Simulation summary

At the DFT-r2SCAN level, BaReO4 (Cmcm) shows a formation energy of -2.32 eV/atom. At the DFT-r2SCAN level, CsCl-type MgPd (Pm-3m) shows a formation energy of -0.72 eV/atom. At the DFT-r2SCAN level, K2Pt5Cu43 (P3) shows a formation energy of -0.04 eV/atom. According to DFT-PBEsol, Hf3Os2Ag2 (I4/mmm) has a formation energy of -0.37 eV/atom. At the r²SCAN+U+rVV10 level, Cu(HCO3)(NO3) (Pmn21) shows a formation energy of -0.87 eV/atom. According to r²SCAN+rVV10, MgBr2 (P-3m1) has a formation energy of -1.71 eV/atom. In the lab, it shows a formation enthalpy of -524 kJ/mol (CdI2 type). According to r²SCAN+rVV10, BeGeAs2 (Pna21) has a formation energy of -0.23 eV/atom. At the DFT-r2SCAN level, Ta2NbCo3Si3 (Amm2) shows a formation energy of -0.57 eV/atom. According to DFT-r2SCAN, CeCmO4 (R-3m) has a formation energy of -3.36 eV/atom. At the r²SCAN+U+rVV10 level, Ag15Co15Pt2InSbO38 (P3) shows a formation energy of -0.93 eV/atom. At the DFT-r2SCAN level, LaSiO3F (P-62c) shows a formation energy of -3.62 eV/atom. According to DFT-HSE06, Ba2GaZrO5F (P4mm) has a formation energy of -3.01 eV/atom.